Computed values

| Compound | Case | Theory | Remark | Distance from Mn to C (the 4 nearest C) [Å] | Stretching force constant between Mn and C (the 4 nearest C) [eV/Å²] |
|---|---|---|---|---|---|
| 4H-SiC | Mn_Si center, 4H structure, k site of the Si sublattice, defect charge +1, 2 unpaired spins | PBEsol | from a small supercell, whose images affect the defect strongly | 1.89 | 10.3 |